DFT results

1. MgHfNiCu (110) surface (F-43m, cubic), 4.4 Å film: r2SCAN surface energy 1.56 J/m2
2. Zr2CrZn (P4/mmm), (110) surface, 4.6 Å film: r2SCAN (remark: doubtful: the reference from which the result counts may be unsound) surface energy 1.46 J/m2
3. RbSb2 (110) surface (C2/m, monoclinic), 8.0 Å film: HSE06 (remark: doubtful: it includes the strain energy of another functional's geometry) surface energy 0.31 J/m2
4. V4GeSiN2 (11-20) surface (P-6m2, hexagonal), 5.9 Å film: PBEsol surface energy 2.25 J/m2
5. AgCu5 (010) surface (Cmmm, orthorhombic), 21.9 Å film: LDA (remark: doubtful: it includes the strain energy of another functional's geometry) surface energy 2.29 J/m2
6. Ag3InGa3 (0001) surface (P63/mmc, hexagonal), 11.9 Å film: r2SCAN surface energy 0.52 J/m2
7. Sn2Se3 (tin sesquiselenide) (Pnma, orthorhombic), (010) face, 8.0 Å film: r2SCAN surface energy 0.22 J/m2
8. TiCo6Si6 (10-11) surface (P6/mmm, hexagonal), 7.3 Å film: PBEsol surface energy 2.38 J/m2
9. TiNi5 (010) surface (Cmmm, orthorhombic), 10.5 Å film: EAM (force field) surface energy 1.84 J/m2
10. CaSc4Zn5 (101) surface (P4/mmm, tetragonal), 13.2 Å film: HISS (remark: doubtful: it includes the strain energy of another functional's geometry) surface energy 1.46 J/m2
11. MgHfPtZn (110) surface (F-43m, cubic), 6.8 Å film: LDA (remark: doubtful: it includes the strain energy of another functional's geometry) surface energy 1.93 J/m2
12. HfNiGe (100) surface (Pnma, orthorhombic), 9.7 Å film: r²SCAN+rVV10 (remark: doubtful: it includes the strain energy of another functional's geometry) surface energy 2.67 J/m2
13. BaBePH (11-20) surface (P3m1, trigonal), 9.9 Å film: r2SCAN surface energy 0.57 J/m2
14. K2HgCl4 (C2/m), (010) surface, 10.4 Å film: LDA (remark: doubtful: it includes the strain energy of another functional's geometry) surface energy 0.18 J/m2
15. BaSrRhGe (R3m), (11-20) surface, 4.3 Å film: HSEsol+SOC (remark: doubtful: it includes the strain energy of another functional's geometry) surface energy 0.60 J/m2
16. V7Ru (100) surface (I4/mmm, tetragonal), 10.5 Å film: HSE06 (remark: doubtful: it includes the strain energy of another functional's geometry) surface energy 2.91 J/m2